Computed values

Crystal & Space group & Case & Method & Remark & Result \\
\hline
elementary step Si3H8* → SiH3SiHSiH3* + H* on CoSi2(111) (Si termination) with acac pre-adsorbed at 3.4 per nm² & - & 1.49 nm² cell, acac: acetylacetonate & r2SCAN+rVV10//rev-vdW-DF2 & the same calculation in rev-vdW-DF2 missed its lab check on clean surfaces' barriers; the layer has a lower arrangement that the search missed; the barrier may be too high, as the path starts above the reactants' lowest state; the surface itself rearranges; the layer rearranges into a higher form than its reference, and a lower one may exist; the barrier may be too low, as DFT didn't follow the whole path; the top lies below the separated reactants or products & activation barrier relative to the adsorbed reactant -0.10 eV; ETS − E(gas-phase reactant) -0.44 eV \\
clean ZnO(10-10) (wurtzite) & - & reaction AlMe2* → AlMe* + Me* (further dissociation; following AlMe3 → AlMe2* + Me*; the grafted Al is bonded to two O and one Zn of the surface), 1.34 nm² supercell & transition-state theory on ωB97M-V//r2SCAN+rVV10 & not checked against measurements & log10 k (k in s⁻¹) at 100 °C 5.5; log10 k (k in s⁻¹) at 200 °C 7.4; log10 k (k in s⁻¹) at 300 °C 8.6; log10 k (k in s⁻¹) at 400 °C 9.4 \\
InGaZnO4 & P2/m & Zn-vacancy pair (Zn_{Ga}–V_{O}), Ga and Zn ordered in rows, charge 0, spin 1/2, on the O site with 2 Ga and 2 Zn at a mean 1.99 Å, about Cs symmetry, nucleus: Zn with 4 O at 1.97 to 2.12 Å, part of the defect, 3.35 Å from the atom with the most spin & PBEsol on HSE06 geometries & this charge is never the stable one & quadrupole coupling constant of ⁶⁷Zn 39.1 MHz; spin-up minus spin-down electron count in the atom's Voronoi cell 0.094 electrons \\
c-BN & - & S-vacancy pair (S_{N}–V_{N}), charge +1, spin 1/2, about Cs symmetry, nucleus: N with 4 B at 1.55 to 1.58 Å, 3.14 Å from the atom with the most spin, mean of 2 alike & r2SCAN on HSE06 geometries & a lower, rearranged state exists; in a test radical the isotropic part was over 25% off the all-electron value & a_iso(¹⁴N) 11.9 MHz; dipolar hyperfine coupling T of ¹⁴N (A∥ = A_iso + 2T) 1.01 MHz \\
amorphous Ga-Zn oxide (Ga:Zn = 2:1) & - & H on metal at an O vacancy holding two H (charge +2) & LAK on r2SCAN geometries & such values missed their lab check, which had only other elements; a learned potential made the glass; some sites include a lasting rearrangement of the glass & average absolute value of C_Q(²H) across 8 sites 0.077 MHz; magnitude of the ²H NQCC C_Q, lowest of 8 sites 0.059 MHz; highest absolute value of C_Q(²H) across 8 sites 0.096 MHz; SD (1σ) of abs(C_Q) for ²H over 8 sites 0.013 MHz; mean abs(C_Q) of ²H over 4 sites coordinated by 2 Ga 0.070 MHz; mean magnitude of the nuclear quadrupole coupling constant C_Q of ²H over the 4 sites bonded to 1 Ga and 1 Zn 0.084 MHz \\
wurtzite GaN & P63mc & Be-Be pair (Be_{Ga}–Be_{i}), charge +1, atom: N with 2 Be at 1.77 to 1.85 Å and 3 Ga at 2.01 to 2.05 Å, 1.8 Å from the defect & r2SCAN meta-GGA & - & ground-state Bader charge of N -1.92 e; Bader charge difference Δq of N (defective minus pristine crystal) -0.31 e \\
ferroelectric orthorhombic HfO2 & - & Al-N pair (Al_{Hf}–N_{O}), charge -1, spin 1/2, on the O site with 3 Hf at a mean 2.10 Å, about C1 symmetry, nucleus: O with 1 Al at 1.99 Å and 2 Hf at 2.01 to 2.12 Å, 2.63 Å from the atom with the most spin & DD-PBE0 on HSE06 geometries & the electron may be partly the host's own & ¹⁷O Fermi contact term -6.95 MHz; ¹⁷O anisotropic HFCC A_aniso (A∥ = A_iso + 2A_aniso) -4.12 MHz; spin-up minus spin-down electron count in the atom's Voronoi cell 0.022 electrons \\
short-circuited RuAl(110)/Hf0.5Zr0.5O2(001)/RuAl(110) capacitor with a ferroelectric Pca2_1 film & - & 8 cation planes thick, ordered alloy, CsCl-type RuAl strained to fit the film, abrupt single-domain model, polarization counted from cubic fluorite, with 1/2 O removed and 1/2 F added for each outermost cation at its top interface, polarized away from the top interface & LDA on r2SCAN+rVV10 geometries & the same calculation in HSE06 missed its lab check & electron SBH at the interface on the tail side of the polarization vector 1.23 eV; electron injection barrier at the electrode to which the polarization points 1.39 eV; φBp at the interface where P points from the electrode into the film 2.77 eV; p-type Schottky barrier with polarisation pointing towards the interface 2.61 eV \\
(101) surface of α-cristobalite SiO2 with 4.9 Q³ silanols/nm² & - & band of the C-C stretch of CH bonded to two C and Ru (the lower in wavenumber of 2 such; one mode per cell) at the reacting site before the step O-Ru(C5H5)* + H2O → O-Ru(OH)* + CpH (earlier: RuCp2 binds at O-H and loses Cp as CpH), 1.6 nm² surface cell & r2SCAN+rVV10 & not checked against measurements & surface-normal component of the infrared intensity per cell 5.0 km/mol \\
MgZnO2 & Pmc21 & Ni replacing Mg (Ni_{Mg}), atomically ordered alloy & r2SCAN with HSE06 band edges & less sure for a partly filled d or f shell; the host's gap may be too narrow; this method missed its lab check & charge-state transition level (+1/0) referenced to the VBM 1.91 eV; charge-state transition level (+1/0) under the CBM 1.96 eV \\
vacuum-separated Hf0.5Zr0.5O2 (101) slab containing 5 cation planes and constructed from the tetragonal structure (space group P42/nmc) & - & hkl for a, b, c = 3.6, 3.6, 5.2 Å, Hf and Zr on alternating planes, 1 units of 3 O exchanged for 2 N on each face, per 45 Å² cell & r2SCAN+rVV10 & not checked against measurements; it may have no barrier to the lower form; only metastable & energy relative to the most stable structure found for this film 22 meV per cation \\
aqueous-phase Si–H bond breaking induced by F⁻ in the Si(SiH3)3–H cluster representing Si & - & 1 extra explicit H2O, etchant concentration 1 mol/L, stepwise via adduct & r2SCAN-D4/SMD//B3LYP-D4 & this method missed its lab check; with so few waters the separated reactants lie too high, so the etchant seems too reactive & Gibbs free energy of association of the separated reactants into the reactant complex at 25 °C 17.1 kJ/mol; relative Gibbs energy of TS1 (Si-F formation, 25 °C, separated reactants taken as zero) 24.7 kJ/mol; G_rel of the intermediate (adduct, 25 °C, separated reactants as reference) 13.0 kJ/mol; ΔG(TS2, Si–H cleavage + H transfer) vs. separated reactants at 25 °C 67.2 kJ/mol; relative Gibbs energy of the post-reaction complex (25 °C, separated reactants as zero) -40.9 kJ/mol \\
MeOH adsorbed on bare α-Al2O3(1-102) & - & adsorbed as the whole molecule, 0.82 per square nanometre & r2SCAN+rVV10 & - & min. d(O–Al), adsorbate O to surface Al 1.91 Å; shortest O-H···O hydrogen bond length, from the adsorbate's H to the acceptor 1.57 Å; maximum change in O–H bond length upon adsorption 0.070 Å; maximum change in C–O bond length upon adsorption 0.021 Å; maximum change in C–H bond length upon adsorption -0.007 Å \\
antipolar orthorhombic (Pbca) ZrO2 with Sc on 12.5% of the cation sites and compensating vacancies on 3.12% of the O sites & - & clamped to the polar phase's (001) plane at +2% biaxial strain, in its own lowest orientation, one quasi-random Zr28Sc4O62 cell & r2SCAN+rVV10 & - & average AIM (Bader) charge of Sc 2.13 e; average AIM (Bader) charge of Zr 2.68 e; average AIM (Bader) charge of O -1.35 e \\
amorphous In-Zn oxide (In:Zn = 1:1) & - & O atom (neighbours Zn at 1.97 Å (which has 4 O), In at 2.11 Å (5 O), In at 2.18 Å (6 O), In at 2.61 Å (4 O); 2.88 Å from the defect) at an O vacancy with one H 2.0 Å away (charge -1; as H on metal; the missing O was bonded to 1 In and 3 Zn; the metals nearest to the vacant site are In at 1.6 Å, Zn at 1.9 Å, Zn at 2.1 Å, Zn at 2.6 Å and Zn at 3.3 Å) & HSE06 on r2SCAN geometries & such values missed their lab check; a learned potential made the glass; it may ionize in a larger cell; metals trap two of the electrons, and in HSE06 such forms are almost never as stable as charge +1 & electric quadrupole coupling constant C_Q of the O-17 nucleus -2.51 MHz; EFG tensor asymmetry 0.84 \\
reaction HfCp2(NH)Cl* → HfCp2NCl* + H* on Hf/N-terminated HfN(100) & - & - & rev-vdW-DF2 & this method missed its lab check; the barrier may be too low, as DFT didn't follow the whole path; the barrier may be far too high, as the path may not begin at the reactant's lowest pose & activation barrier relative to the adsorbed reactant 1.56 eV \\
alpha-quartz GeO2 & P3121 & B replacing Ge (B_{Ge}), N↑ − N↓ equivalent to 2 μB at q = +1 and 1 μB at q = 0, higher-lying local minimum at q = 0 & DD-r2SCAN & the same atoms are lower as another defect & charge-state transition level (+1/0) referenced to the VBM 1.64 eV; charge-state transition level (+1/0) under the CBM 6.18 eV \\
monoclinic ZrO2 & P21/c & Y-vacancy pair (Y_{Zr}–V_{O}), charge 0, spin 1/2, on the O site with 3 Zr at a mean 2.09 Å, about C1 symmetry, nucleus: O with 3 Zr at 2.11 to 2.30 Å and 1 Y at 2.29 Å, 4.52 Å from the atom with the most spin & HSE06 hybrid DFT & - & integrated p spin density inside the atomic PAW sphere 0.011 electrons \\
vapor-phase ligand metathesis of NbI5 with SiCl4 giving NbClI4 and SiCl3I & - & - & ωB97M-V//ωB97X-D3(BJ) & - & Eckart tunnelling factor κ at 100 °C for the highest TS 1; Eckart tunnelling factor κ at 200 °C for the highest TS 1; Eckart tunnelling factor κ at 300 °C for the highest TS 1; Eckart tunnelling factor κ at 400 °C for the highest TS 1 \\
amorphous In-Zn-O with In:Zn = 1:2 & - & O atom (bonded to 2 In and 2 Zn; 3.38 Å from the defect) at interstitial H (charge -1; as a hydroxyl; nearest metals Zn at 2.3 Å, Zn at 2.4 Å, In at 2.8 Å, Zn at 3.0 Å and In at 3.0 Å) & r2SCAN meta-GGA & such values missed their lab check; a learned potential made the glass; it may ionize in a larger cell; metals trap two of the electrons, and in HSE06 such forms are almost never as stable as charge +1 & electric quadrupole coupling constant C_Q of the O-17 nucleus -0.68 MHz; EFG tensor asymmetry 0.68 \\
monolayer TaOF2 (NbOI2 type) & - & relaxed from a polar initial structure & DFT-LDA & not checked against measurements; rough, as the gap is nearly or fully closed; it has no polar well & valence band edge Ev relative to the vacuum above the top surface -5.744 eV; EC − E_vac,top -5.649 eV \\
SnO2 glass & - & reaction Sn-O + HBr → Sn-Br + H-O of one molecule with one Sn-O bond, a single typical 2.05 Å bond between the attacked Sn (bound to 6 O) and the leaving O (bound to 3 Sn, angles to the bond 102° and 130°) & rev-vdW-DF2 on r2SCAN+rVV10 geometries & barely checked against measurements; a learned potential made the glass; other bonds change too; probably about 0.2 eV too low, to judge by coupled cluster on molecules; the search is unsure in glasses with a metal; includes a lasting rearrangement of the glass & energy of the transition state with respect to the separated reactants (free molecule and glass) 5.23 eV \\
bare rutile TiO2(110) & - & ordered monolayer of the sulfonic acid C4H10O3S (R-SO3H → RSO3* + H*, R = butyl, H* on a surface anion), 5.23 molecules per nm², 2 per cell & rev-vdW-DF2 & this kind of calculation missed its lab check; sensitive to the slab's thickness; such changes were mostly too negative; not every molecule is bonded to the surface; protons moved, so the layer isn't quite the equation's product & work function shift ΔΦ on coating (vacuum-level step, excluding band bending) -1.28 eV \\
Cl-doped γ-InSe (space group R3m), 3.12% Cl on the Se sublattice, 5.3×10²⁰ cm⁻³ & - & bulk layered crystal, periodic array of neutral dopants, site bound to 3 In within the top half of its layer (z axis), at the pristine r2SCAN+rVV10 lattice, spin-orbit coupling not included & LAK on r2SCAN+rVV10 geometries & the same calculation in HSE06 missed its lab check & theoretical doping-induced band gap change between the host-like band edges -0.043 eV \\
amorphous Ga-Zn-O with Ga:Zn = 1:1 & - & O atom (bonded to 2 Ga and 1 Zn at 1.83 to 1.90 Å) (the higher in coupling of 2 such), quenched, defect-free, sample ID 8 & r2SCAN meta-GGA & such values missed their lab check; a learned potential made the glass & electric quadrupole coupling constant C_Q of the O-17 nucleus 5.88 MHz; EFG tensor asymmetry 0.14 \\
the reaction AlH(CH3)2* → AlH(CH3)* + CH3* on Al-terminated γ-TiAl(110) precovered with 7.3 I per nm² & - & 1.37 nm² cell & rev-vdW-DF2 & this method missed its lab check on clean surfaces' barriers; the layer has a lower arrangement that the search missed; the barrier may be too high, as the path starts above the reactants' lowest state; the surface itself rearranges; counts from the reactant's rearranged layer; the top may be too high, as its layer is in a higher form than the reactant's; the search may have missed a lower arrangement of the layer; may include a further rebuilding of the surface; any barrier to entering the layer is left out; no saddle was found on the path & apparent barrier along the proposed path, referenced to the gas-phase reactant 0.19 eV \\
the gas-phase oxidative addition IrH(PF3)3 + Si2H6 → IrH(SiH3)2(PF3)3 & - & - & transition-state theory with Eckart tunneling on PBE0-D3(BJ)//ωB97X-D3(BJ) & the same calculation in ωB97M-V missed its lab check on rates; overstated, as the saddle lies below the reactants; may be far slower at low pressure & log10 of the high-pressure-limit rate constant (cm³ molecule⁻¹ s⁻¹) at 100 °C -14.1; log10 of the high-pressure-limit rate constant (cm³ molecule⁻¹ s⁻¹) at 200 °C -14.4; log10 of the high-pressure-limit rate constant (cm³ molecule⁻¹ s⁻¹) at 300 °C -14.5; log10 of the high-pressure-limit rate constant (cm³ molecule⁻¹ s⁻¹) at 400 °C -14.6 \\
bare ruthenium (0001) substrate & - & band of the C-O stretch of CO bonded to Ni and Ru (2 modes per cell) at the reacting site after the step Ni(CO)4 → Ni(CO)3* + CO*, 1.0 nm² surface cell & r2SCAN+rVV10 & such values missed their lab check in r2SCAN+rVV10; the product may have lower forms & lower end of the band's harmonic frequency range 1902 cm^-1; upper end of the band's harmonic frequency range 1916 cm^-1 \\
amorphous Ga-Zn-O with Ga:Zn = 1:5 & - & O atom (bonded to 4 Zn at 1.96 to 2.01 Å), quenched, defect-free, sample ID 6 & HSE06 on r2SCAN geometries & such values missed their lab check; a learned potential made the glass & electric quadrupole coupling constant C_Q of the O-17 nucleus 2.04 MHz \\
capacitor at V = 0 (film: wurtzite Zn0.67Mg0.33O (0001), both electrodes: HfN (111) with Hf termination) & - & 8 cation planes thick, ordered alloy with zigzag chains of the rarer cation, rock-salt HfN strained to fit the film, single domain, at the interface that the polarization points away from & r2SCAN+rVV10 & not checked against measurements; an interface reacted & out-of-plane separation Δz between the film's outermost cations and the electrode's terminating plane 3.24 Å; first-layer buckling of the electrode 0.05 Å; Bader charge per unit area of the electrode half nearer the interface 13.34 e/nm²; average atoms-in-molecules (AIM) charge q(O) of the film's outermost oxygen -1.41 e; max. height of film O above the film's terminating cation layer 2.23 Å \\
As dangling bond backed by one each of As, Ga and In, with an Cl atom added, near the interface of Al2O3 on As-terminated In0.5Ga0.5As(001) & - & 1.3 Å into In0.5Ga0.5As from its As-terminated (001) underside, which forms interface 2 with Al2O3 & HISS & one site in one model; a metastable level in HSE06; a lower structure may be missing; the passivant also bonds to other atoms; a nearby site is lower; a lower state of another sort isn't counted; the carrier is trapped on other atoms nearby; the same calculation in HSE06 missed its lab check & ε(+1/0) − E_VBM, In0.5Ga0.5As 0.22 eV \\
4H-SiC & - & Al-Sc pair (Al_{Si}–Sc_{Si}), 4H polytype, charge -1, spin 1/2, on the hexagonal site of Si and the quasi-cubic site of Si, about Cs symmetry, nucleus: Si with 4 C at 1.83 to 1.88 Å, 1.83 Å from the atom with the most spin, mean of 2 alike & HSE06 hybrid DFT & the isotropic part lacks core polarization & smallest-magnitude principal value of the ²⁹Si hyperfine tensor 29.2 MHz; ²⁹Si principal hyperfine coupling constant (intermediate in magnitude) 29.5 MHz; largest-magnitude principal component of A(²⁹Si) 30.7 MHz \\